DFT results

According to r2SCAN+rVV10, I-42d ZnSnP2(110) on Cmc21 Sr2Nb2O7(010) has a work of separation of 0.85 J/m², a shortest distance across of 2.20 Å and an interface dipole of 1.46 eV.

According to r2SCAN+rVV10, the tetragonal InGaSb2(100) [zincblende (110)]/cubic AlAs(110) interface has a work of separation of 0.76 J/m², a shortest distance across of 2.39 Å and an interface dipole of -0.41 eV.

At the r2SCAN+rVV10 level, the tetragonal Cu2S(102)/rhombohedral InSe(0001) interface shows a work of separation of 0.50 J/m², a shortest distance across of 2.49 Å and an interface dipole of 0.62 eV.

According to r2SCAN+rVV10, the trigonal MgO2H2(0001)/SiC(111)B (F-43m) interface has a work of separation of 1.17 J/m², a shortest distance across of 1.77 Å and an interface dipole of -4.50 eV.